Computed values

Within r2SCAN molecular dynamics, the recoil ejection of F from the surface of aminated monoclinic HfO2(001), with 3.8 bridging NH2 and 3.8 bridging OH per nm², then modified (added HF: 5.7 per nm²) (8.616 eV primary knock-on atom F, 2.32 Å deeper than the outermost atom, 1 F–Hf bond to the slab, directed along the normal toward vacuum, 1.06 nm² cell, 0 K, one simulation) (remark: the fragment may still share charge with the slab where its flight was stopped) is found to have a F kinetic energy perpendicular to the surface at 47.23 fs of 4.11 eV, a F kinetic energy perpendicular to the surface at 54.31 fs of 3.81 eV, a F kinetic energy perpendicular to the surface at 63.16 fs of 3.47 eV, a F kinetic energy perpendicular to the surface at 70.66 fs of 3.25 eV and a F kinetic energy perpendicular to the surface at 79.66 fs of 3.02 eV.

Within r2SCAN molecular dynamics, the recoil ejection of F from the surface of initially bare amorphous InGaZnO4, then modified (O replaced by 2 F: 0.9 per nm²) (kick along the outward normal to the F atom, which has 1 F-In and 1 F-Ga bonds to the surface and is outermost, 1.16 nm² cell at 0 K, one trajectory after a recoil of 6.613 eV) (remark: a learned potential made the glass) is found to have a F kinetic energy perpendicular to the surface at 6.74 fs of 5.64 eV, a F kinetic energy perpendicular to the surface at 14.35 fs of 4.07 eV, a F kinetic energy perpendicular to the surface at 21.78 fs of 2.97 eV, a F kinetic energy perpendicular to the surface at 32.32 fs of 2.04 eV, a F kinetic energy perpendicular to the surface at 44.68 fs of 1.52 eV and a F kinetic energy perpendicular to the surface at 58.57 fs of 1.22 eV.